Calculated properties

r2SCAN predicts that Pt4GeSi3 in Pm (remark: doubtful: it includes the strain energy of another functional's geometry) has a ΔE_f of -0.6 eV/atom.
TPSS gives HfSi2C3 in P6_3mc, No. 186 a cell volume per atom of 12 Å3/atom.